{"formula": "inward migration of C at the ZrSi2(021) surface with Si termination", "case": "b > a > c, C at 1.6 atoms per nm², from the best surface site into the best site within the top 2.58 Å", "xc": "rev-vdW-DF2", "remark": "not checked against measurements", "E_a (overall, without ZPE) [eV]": 1.68, "ZPE correction to the activation energy [eV]": -0.03, "pre-exponential factor k_0 of the rate coefficient at 300 °C [s⁻¹]": 7.1e+12}
{"formula": "monoclinic ZrO2", "sg": "P21/c, monoclinic", "case": "defect pair of Si replacing Zr and Ge replacing Zr, charge +1, spin 1/2, about C1 symmetry, nucleus: Si with 4 O at 1.64 to 1.68 Å, part of the defect, 2.84 Å from the atom with the most spin", "xc": "DD-PBE0 on HSE06 geometries", "remark": "the isotropic part lacks core polarization", "isotropic hyperfine constant a(²⁹Si) [MHz]": 17.8, "b(²⁹Si) (A∥ = a + 2b) [MHz]": 0.69}